Computed values

BaPt2Sb2 (C2/m, #12), (110)-oriented surface, thickness t = 14.3 Å / HSE (remark: doubtful: it includes the strain energy of another functional's geometry) / surface formation energy: 0.59 J/m²
Mg3N2 (P6_3/mmc, #194), (10-10)-oriented surface, thickness t = 6.0 Å / r²SCAN / surface formation energy: 1.37 J/m²
alpha-VIr (Cmmm, #65), (100)-oriented surface, thickness t = 11.5 Å / MS1 (remark: doubtful: it includes the strain energy of another functional's geometry) / surface formation energy: 3.62 J/m²
Ga3Al2As2Sb3 (I-4m2), (100) surface, 6.3 Å film / PBEsol+D3(BJ) (remark: doubtful: it includes the strain energy of another functional's geometry) / surface formation energy: 0.93 J/m²
SrPdTe (P-6m2), (11-20) surface, 4.6 Å film / r²SCAN / surface formation energy: 0.66 J/m²
Ni2B (Pnma, #62), (001)-oriented surface, thickness t = 6.2 Å / r2SCAN+rVV10 / surface formation energy: 2.68 J/m²
KNaC2 (Pnma), (010) surface, 8.2 Å film / HSE / surface formation energy: 0.44 J/m²
MoCo3Al2 (P4/mmm, #123), (110)-oriented surface, thickness t = 5.8 Å / r²SCAN (remark: doubtful: it includes the strain energy of another functional's geometry) / surface formation energy: 2.72 J/m²
Y6C2NTe3 (C2/m, #12), (010)-oriented surface, thickness t = 11.3 Å / GGA-PBEsol / surface formation energy: 1.27 J/m²
FrVTe2 (C2/c), (100) surface, 11.3 Å film / GGA-PBEsol / surface formation energy: 0.18 J/m²
CuSbS2 (C2/c, #15), (001)-oriented surface, thickness t = 8.0 Å / LDA (remark: doubtful: it includes the strain energy of another functional's geometry) / surface formation energy: 0.16 J/m²
Mg3Si2 (P4_32_12, #96), (100)-oriented surface, thickness t = 5.2 Å / MS-PBEl (remark: doubtful: it includes the strain energy of another functional's geometry) / surface formation energy: 0.71 J/m²
Ti3FeIr2 (P4/mmm), (101) surface, 8.4 Å film / BLYP (remark: doubtful: it includes the strain energy of another functional's geometry) / surface formation energy: 2.11 J/m²
FeNiCu2 (P4mm), (110) surface, 3.5 Å film / EAM (force field) / surface formation energy: 1.66 J/m²
GeS2 (Fdd2, #43), (010)-oriented surface, thickness t = 15.0 Å / PET-OMAD-S (machine-learned potential) / surface formation energy: 0.26 J/m²
TiCoNi4Al4 (Cm), (010) surface, 8.1 Å film / GGA-PBEsol / surface formation energy: 1.91 J/m²